Task: estimate the DFT-r2SCAN result for IrCoCrW in No. 47.
Answer: elastic constant (C11) 278 GPa, elastic constant (C12) 152 GPa, elastic constant (C13) 180 GPa, elastic constant (C22) 352 GPa, elastic constant (C23) 184 GPa and elastic constant (C33) 379 GPa

Q: What does DFT-r2SCAN give for SnPdTe in No. 198?
A: The elastic constant (C11) is 150 GPa, the elastic constant (C12) is 54.0 GPa and the elastic constant (C44) is 27.1 GPa.